cubic GaSb(100) on a hexagonal YCuO2(11-22) substrate | r2SCAN+rVV10 | work of separation 1.02 J/m² | shortest distance across 1.89 Å | interface dipole 1.74 eV
cubic Cu3Au(110) on a tetragonal Nb5Ge3(110) substrate | r2SCAN+rVV10 | work of separation 3.87 J/m² | shortest distance across 2.37 Å | contact potential 0.513 eV
cubic LaRh2(110) on a bcc W(110) substrate | r2SCAN+rVV10 | work of separation 4.58 J/m² | shortest distance across 2.43 Å | contact potential -1.10 eV
Fm-3m CaF2(110) on C2/c Y2SiO5(20-1) | r2SCAN+rVV10 | work of separation 1.00 J/m² | shortest distance across 2.16 Å | interface dipole -1.52 eV
Pt(111)–YPO4(100) (zircon structure) interface | r2SCAN+rVV10 (remark: this method failed a lab check: a work of adhesion's change between two substrates) | work of separation 0.820 J/m² | work of adhesion (at most twice the metal's surface energy) 0.822 J/m² | contact angle 128 degrees
tetragonal BaCu2O2(100) on a tetragonal MnF2(101) substrate | r2SCAN+rVV10 | work of separation 1.08 J/m² | shortest distance across 2.09 Å | interface dipole -1.38 eV
orthorhombic SrZrO3(010) on an orthorhombic BaTiO3(100) substrate | r2SCAN+rVV10 | work of separation 3.10 J/m² | shortest distance across 1.92 Å | interface dipole -2.85 eV
monoclinic HfSe3(001) on an orthorhombic Rb2S3(100) substrate | r2SCAN+rVV10 | work of separation 0.206 J/m² | shortest distance across 3.27 Å | interface dipole -0.0704 eV
rhombohedral Bi(0001) on a cubic TaN(100) substrate | r2SCAN+rVV10 | work of separation 0.819 J/m² | shortest distance across 2.92 Å | contact potential 0.945 eV
monoclinic SrNb2O6(010) on a cubic ZnSe(110) substrate | r2SCAN+rVV10 | work of separation 0.503 J/m² | shortest distance across 2.04 Å | interface dipole -0.865 eV
bcc K(111) on a fcc Ag(111) substrate | r2SCAN+rVV10 | work of separation 0.957 J/m² | shortest distance across 3.11 Å | contact potential -2.22 eV
rock-salt HoN(100) on a hexagonal ZnO(11-20) substrate | r2SCAN+rVV10 | work of separation 1.46 J/m² | shortest distance across 2.03 Å | interface dipole -1.32 eV
cubic RuAl(100) on a rhombohedral GaBO3(10-11) substrate | r2SCAN+rVV10 (remark: this method failed a lab check: work of separation) | work of separation 1.73 J/m²
tetragonal ThOS(001) on a cubic GaAs(100) substrate | r2SCAN+rVV10 | work of separation 1.01 J/m² | shortest distance across 2.57 Å | interface dipole -0.0621 eV
rock-salt InTe(110) on an orthorhombic KAuO2(011) substrate | r2SCAN+rVV10 (remark: this method failed a lab check: work of separation) | work of separation 0.420 J/m²
orthorhombic Y3Ge5(011) on a fcc Pt(100) substrate, coincidence cell 2 | r2SCAN+rVV10 | work of separation 4.29 J/m² | shortest distance across 2.37 Å | contact potential -1.37 eV
orthorhombic Fe3C(110) on a tetragonal NaMgAs(001) substrate | r2SCAN+rVV10 (remark: this method failed a lab check: work of separation) | work of separation 1.02 J/m²
MAX-phase Ti2GaN(0001) on a fcc Cu(111) substrate | r2SCAN+rVV10 | work of separation 4.38 J/m² | shortest distance across 2.46 Å | contact potential -0.0484 eV
P-6m2 MoP(0001) on Pm-3m SrMnO3(111) | r2SCAN+rVV10 (remark: this method failed a lab check: work of separation) | work of separation 3.51 J/m²
F-43m SiGe(110) on Fm-3m CaF2(110) | r2SCAN+rVV10 | work of separation 0.821 J/m² | shortest distance across 1.79 Å | interface dipole 3.73 eV
hexagonal Sc5Si3(0001) on a cubic Ca(111) substrate | r2SCAN+rVV10 | work of separation 1.68 J/m² | shortest distance across 2.97 Å | contact potential 1.09 eV
fcc Al(111) on a hexagonal C(0001) substrate | r2SCAN+rVV10 | work of separation 0.363 J/m² | shortest distance across 3.69 Å | contact potential -0.170 eV
orthorhombic Cu2SnTe3(010) on a tetragonal Ba2CaWO6(001) substrate, coincidence cell 2 | r2SCAN+rVV10 (remark: this method failed a lab check: work of separation) | work of separation 0.701 J/m²
monoclinic Ga2Se3(010) on a cubic GaSb(110) substrate | r2SCAN+rVV10 | work of separation 0.502 J/m² | shortest distance across 2.42 Å | interface dipole 0.136 eV
body-centered tetragonal In(110) on an orthorhombic Ni2Ge(100) substrate | r2SCAN+rVV10 | work of separation 2.05 J/m² | shortest distance across 2.59 Å | contact potential -0.819 eV
monoclinic Cu2SnS3(010) on a tetragonal CuAlS2(110) substrate | r2SCAN+rVV10 | work of separation 1.44 J/m² | shortest distance across 2.25 Å | interface dipole 0.361 eV
hexagonal LaCu2(0001) on a fcc Cu(111) substrate | r2SCAN+rVV10 | work of separation 3.10 J/m² | shortest distance across 2.45 Å | contact potential -0.598 eV
P63/mmc Zn(0001) on Fm-3m Na2Se(111) | r2SCAN+rVV10 (remark: this method failed a lab check: work of separation) | work of separation 0.414 J/m²
orthorhombic V3B4(001) on a cubic TiN(100) substrate | r2SCAN+rVV10 | work of separation 5.98 J/m² | shortest distance across 1.97 Å | contact potential 1.28 eV
orthorhombic RuB2(110) on a tetragonal Mo2B(001) substrate | r2SCAN+rVV10 | work of separation 5.17 J/m² | shortest distance across 2.17 Å | contact potential 0.229 eV
tetragonal TlInTe2(100) on a trigonal BaMg2P2(0001) substrate | r2SCAN+rVV10 | work of separation 0.373 J/m² | shortest distance across 2.89 Å | interface dipole 0.384 eV
P63mc CdS(0001)A on P-3m1 BaMg2Sb2(0001) | r2SCAN+rVV10 | work of separation 0.935 J/m² | shortest distance across 2.63 Å | interface dipole 0.589 eV